rubidium orthovanadate (Rb3VO4) (P-43m, No. 215) by mBEEF → atomic volume 22.9 Å3/atom
Ca4Zr3O10 (I4/mmm, No. 139) by PBEsol → atomic volume 13.9 Å3/atom